| compound | case | functional | remark | result |
|---|---|---|---|---|
| dissociation of adsorbed AlO into adsorbed Al and O on Mo(111) | - | rev-vdW-DF2 | the barrier may be too low, as DFT didn't follow the whole path | stretched Al-O bond length in the TS geometry (bond breaking) 2.80 Å; magnitude of the TS imaginary frequency with the slab atoms held fixed 85 1/cm; net adsorbate charge at the transition state from Bader analysis -0.34 e; ZPE correction to the forward barrier -0.01 eV |
| reaction Al(N(CH3)2)(acac)* → Al(N(CH3)2)* + acac* on Al-terminated RuAl(100) | acac: acetylacetonate | rev-vdW-DF2 | - | stretched Al-O bond length in the TS geometry (bond breaking) 3.75 Å; magnitude of the TS imaginary frequency with the slab atoms held fixed 48 1/cm; net adsorbate charge at the transition state from Bader analysis -2.83 e; ZPE correction to the forward barrier -0.07 eV |
| reaction Al(CH3CH(CH2)CH3)(acac)* → Al(CH3CH(CH2)CH3)* + acac* on Al-terminated θ-CuAl2(001) | acac: acetylacetonate | rev-vdW-DF2 | DFT didn't follow the whole path | stretched Al-O bond length in the TS geometry (bond breaking) 2.73 Å; magnitude of the TS imaginary frequency with the slab atoms held fixed 44 1/cm; net adsorbate charge at the transition state from Bader analysis -1.94 e; ZPE correction to the forward barrier -0.04 eV |
| elementary step *Al(acac) → *Al + *acac over Ru(101̄1) | acac: acetylacetonate | rev-vdW-DF2 | the barrier may be too low, as DFT didn't follow the whole path | stretched Al-O bond length in the TS geometry (bond breaking) 3.23 Å; magnitude of the TS imaginary frequency with the slab atoms held fixed 45 1/cm; net adsorbate charge at the transition state from Bader analysis -0.15 e; ZPE correction to the forward barrier -0.06 eV |
| Al(CH₃CH(CH₃)O)(CH₃)₂(ad) → Al(CH₃)₂(ad) + CH₃CH(CH₃)O(ad) on γ-TiAl(110) (Al termination) | - | rev-vdW-DF2 | - | stretched Al-O bond length in the TS geometry (bond breaking) 3.20 Å; magnitude of the TS imaginary frequency with the slab atoms held fixed 100 1/cm; net adsorbate charge at the transition state from Bader analysis -1.50 e; ZPE correction to the forward barrier -0.04 eV |
| reaction Al(acac)* → Al* + acac* on Al/Co-terminated CoAl(110) | acac: acetylacetonate | rev-vdW-DF2 | - | stretched Al-O bond length in the TS geometry (bond breaking) 2.48 Å; magnitude of the TS imaginary frequency with the slab atoms held fixed 103 1/cm; net adsorbate charge at the transition state from Bader analysis -0.22 e; ZPE correction to the forward barrier -0.07 eV |
| reaction Al(CH3CH(CH2)CH3)(CH3CH(CH3)O)* → Al(CH3CH(CH2)CH3)* + CH3CH(CH3)O* on Al-terminated Al3Ti(110) | - | rev-vdW-DF2 | the saddle has no imaginary mode on a rigid slab | stretched Al-O bond length in the TS geometry (bond breaking) 3.12 Å; ZPE correction to the forward barrier -0.02 eV |